At the GGA-PBEsol level, the band of the skeletal bend at CH bonded to two C and Ru (mixed with the antisymmetric Ru-C stretch of CH bonded to two C and Ru; the lower in wavenumber of 2 such; 2 modes per cell) at the reacting site after the step O-H* + RuCp2 → O-Ru(C5H5)* + CpH on α-cristobalite SiO2(101) with 4.9 single silanols per nm² (1.6 nm² cell) (remark: not checked against measurements; the product may have lower forms; rough, from few k-points) shows an infrared band strength per cell, summed over the two in-plane axes of 1.1 km/mol.

At the r²SCAN+rVV10 level, the band of the bend of SiH bonded to two Cl and Ge (the lower in wavenumber of 2 such; one mode per cell) at the reacting site after the step SiH2Cl2(g) → SiHCl2* + H* (at the two atoms of one dimer (bare Si and bare Ge)) on clean 2×1-reconstructed Si(001) surface (A$_{cell}$ = 2.4 nm²) (remark: not checked against measurements; this method's intensities are noisy on Si and Ge, and weak ones by twofold or more; the product may have lower forms) shows a surface-normal component of the infrared intensity per cell of 93 km/mol.

According to GGA-PBEsol, the band of the Hf-O stretch of O bonded to C and Hf (mixed with the torsion of NH2 bonded to Si; one mode per cell) at the reacting site after the step N-H* + Hf(MeCp)2Me(OMe) → N-Hf(MeCp)2(OMe)* + CH4 on NH$_{2}$/NH-terminated β-Si$_{3}$N$_{4}$(0001) (6.0 NH$_{2}$ nm⁻², 6.0 NH nm⁻²) (A$_{cell}$ = 1.5 nm²) (remark: not checked against measurements; the product may have lower forms; less sure, as it couples to atoms that were held) has a surface-normal component of the infrared intensity per cell of 0.4 km/mol.

According to GGA-PBEsol, the band of the bend of OH bonded to two Hf (the higher in wavenumber of 2 such; 4 modes per cell) on aminated monoclinic HfO2(001), with 3.8 bridging NH2 and 3.8 bridging OH per nm² (A$_{cell}$ = 1.1 nm²) (remark: not checked against measurements; rough, from few k-points) has an infrared band strength per cell, summed over the two in-plane axes of 500 km/mol.

At the r²SCAN+rVV10 level, the band of the Ge-H stretch of GeH bonded to three Ge (one mode per cell) at the reacting site before the step Ge-H* + SiMe3(NMe2) → Ge-NMe2* + SiHMe3 on Ge(100)-(2×1) with the dangling bond of each dimer atom saturated by H (A$_{cell}$ = 1.3 nm²) (remark: not checked against measurements; this method's intensities are noisy on Si and Ge, and weak ones by twofold or more) shows a surface-normal component of the infrared intensity per cell of 28 km/mol.

According to GGA-PBEsol, the band of the Al-O stretch of OH bonded to two Al (mixed with the bend of OH bonded to two Al; motion of the slab's own bonds; the higher in wavenumber of 2 such; one mode per cell) at the reacting site after the step O-H* + MoOCl4 → O-MoOCl3* + HCl on hydroxylated alpha-Al$_{2}$O$_{3}$ (0001) carrying 15.3 × 10¹⁴ bridging OH/cm² (A$_{cell}$ = 1.4 nm²) (remark: not checked against measurements; the product may have lower forms; less sure, as it couples to atoms that were held) has a surface-normal component of the infrared intensity per cell of 3.7 km/mol.